tetragonal Ti2SrPbO6 [P4/mmm], at 4 GPa by r2SCAN meta-GGA (remark: doubtful) -> harmonic mean of the directional hole effective masses 1.383 m_0
monoclinic CaSrTeO5 [Cm] by MS1 -> harmonic mean of the directional hole effective masses 3.320 m_0